Calculated properties

Zn₂IrV (space group F-43m, no. 216) by r²SCAN => bulk elastic modulus 200 GPa
Rh14IrPt (space group Amm2) by r²SCAN => average QTAIM atomic volume of Rh 13.7 Å3, average QTAIM atomic volume of Ir 15.2 Å3, average QTAIM atomic volume of Pt 15.4 Å3
GaNaK₂O₃ (space group Cmme, no. 67) by r²SCAN => rate of change of the band gap with pressure 86.4 meV/GPa, theoretical change in band gap per unit volumetric strain -5.38 eV, theoretical direct band gap deformation potential ∂E_g,dir/∂ln V -5.20 eV, B 62.2 GPa
RuLa₂B₁₀ (space group Pbam, no. 55) by r²SCAN => 2p orbital population per B atom (occupied states) 2.4, centre of gravity of the occupied B 2p states with respect to the Fermi energy -4.60 eV
Pd₇HfP₂ (space group I4/mmm, no. 139) by r²SCAN => average QTAIM atomic volume of Hf 12.5 Å3, average QTAIM atomic volume of Pd 16.5 Å3, average QTAIM atomic volume of P 13.2 Å3
Nb₅S₈ (space group P312, no. 149) by HSE => theoretical band gap 0.00 eV
ZnMg₂SeS₂ (space group Cmc2₁, no. 36) by r²SCAN => single-crystal elastic constant C11 93.7 GPa, single-crystal elastic constant C12 48.6 GPa, single-crystal elastic constant C13 40.3 GPa, single-crystal elastic constant C22 94.3 GPa, single-crystal elastic constant C23 41.9 GPa, single-crystal elastic constant C33 102 GPa
NbLa₅N₆ (space group C2/m, no. 12) by r²SCAN => imaginary part of the interband dielectric function at 3 eV 5.5, imaginary part of the interband dielectric function at 5 eV 9.0